PtNb2Te6 (#12)
functional: vdW-DF-C09
volume: 27 Å³ per atom

NaZnHgGaO4 (I-4)
functional: DFT-PBEsol
volume: 14 Å³ per atom

Ba2ZnPAs (#11)
functional: DFT-r2SCAN
volume: 32 Å³ per atom

MgSb2F8 (#12)
functional: rVV10
volume: 14 Å³ per atom

Pu4Bi3Sb (#221)
functional: DFT (LDA)
volume: 30 Å³ per atom

MgC2 (#12)
functional: DFT-HSE06
volume: 12 Å³ per atom

PtAg5 (Pm)
functional: PET-OMAD-S (machine-learned potential)
volume: 16 Å³ per atom

SrLa2SnO6 (#146)
functional: MACE-MPA-0 (machine-learned potential)
volume: 16 Å³ per atom

Ca2Pb (#62)
functional: DFT-PBEsol
volume: 31 Å³ per atom

ScPdP (#62)
functional: DFT-r2SCAN
volume: 16 Å³ per atom

TiTaNi2AlSi3 (#25)
functional: DFT-PBEsol
volume: 13 Å³ per atom

Mn4PSb3 (Pm)
functional: MACE-MPA-0 (machine-learned potential)
volume: 18 Å³ per atom